Computed values

| Crystal | Case | Functional | Remark | Result |
|---|---|---|---|---|
| bare Ta(110) | C atom (bonded to H and 2 C, and to 2 Ta of the surface; C-C 1.45 to 1.50 Å, C-surface Ta 2.35 to 2.42 Å) of intact adsorbed pyridine, coverage 0.81 per nm² | RPBE ΔSCF on r2SCAN+rVV10 geometries | not checked against measurements | core-level C 1s binding-energy shift (relative to C bonded to H and 2 C in gaseous pyridine, 1.39 and 1.39 Å from its heavy neighbours, after adding the adsorbate-free surface's work function) -1.69 eV |
| clean Ge(100)-p(2×2) surface with asymmetric dimers | C atom (bonded to H and 2 C) of intact adsorbed hexafluoroacetylacetone (enol), surface coverage 0.78 nm⁻² | r2SCAN ΔSCF on r2SCAN+rVV10 geometries | not checked against measurements | ΔE_B(C 1s) relative to C bound to H and 2 C in gaseous H(hfac) -2.48 eV; initial-state part of the C 1s shift (relative to C bonded to H and 2 C in gaseous Hhfac) -0.43 eV; final-state (screening) part of the C 1s shift (relative to C bonded to H and 2 C in gaseous Hhfac) -2.05 eV |
| Si(100)-(2×1):F with F–Si–Si–F dimers | C atom (in C8H24N4Zr; bonded to 3 H and N; one of 8 alike) of reacted Zr(NMe2)4 (split into C4H12F2N2Zr (with F2 from the slab, with no bond to the surface) and 2 × C2H6N (on Si)), surface coverage 0.85 nm⁻² | PBEsol ΔSCF on r2SCAN+rVV10 geometries | not checked against measurements; other products may be lower | C 1s core-level binding-energy shift relative to C bonded to 3 H and N in gaseous Zr(NMe2)4, averaged over 8 such atoms 0.08 eV |
| α-quartz SiO2(10-10) with 7.6 vicinal silanols per nm² | C atom (in C5H16NSi, which has no bond to the surface; bonded to 3 H and N; one of 2 alike) of reacted SiMe3(NMe2) (turned into C5H16NSi (with H from the slab, with no bond to the surface)), coverage 0.76 per nm² | HSE06 ΔSCF on r2SCAN+rVV10 geometries | not checked against measurements; other products may be lower | C 1s core-level shift relative to C bonded to 3 H and one N in gas-phase SiMe3(NMe2) 1.04 eV |